Simulation summary

1. La in place of Hf at the (101) twin boundary in m-HfO2, most stable site, charge -1, one solute atom per 0.82 nm²: r2SCAN (remark: no finite-size charge correction) shortest La–O interatomic distance involving the solute 2.28 Å, Bader charge of solute La 2.16 e, Voronoi polyhedral volume of the La solute atom 12.6 Å3